r2SCAN+U run on F2MgMnO8P2V (P1) finished: average QTAIM charge of Mg = 1.78 e, average QTAIM charge of Mn = 1.64 e, average QTAIM charge of V = 2.35 e, average QTAIM charge of P = 3.89 e, average QTAIM charge of O = -1.50 e, average QTAIM charge of F = -0.76 e
DFT-r2SCAN run on La5Mg2Sn (I4/mmm) finished: average QTAIM charge of La = 0.55 e, average QTAIM charge of Mg = -0.42 e, average QTAIM charge of Sn = -1.92 e
r2SCAN+U+rVV10 run on Mn4(C2O4)(PO4)2·2H2O (P2_1/c) finished: average QTAIM charge of Mn = 1.60 e, average QTAIM charge of H = 0.64 e, average QTAIM charge of C = 1.75 e, average QTAIM charge of P = 3.87 e, average QTAIM charge of O = -1.44 e
DFT-r2SCAN run on NaGa(SO4)2 (C2/m) finished: average QTAIM charge of Na = 0.92 e, average QTAIM charge of Ga = 2.15 e, average QTAIM charge of S = 4.11 e, average QTAIM charge of O = -1.41 e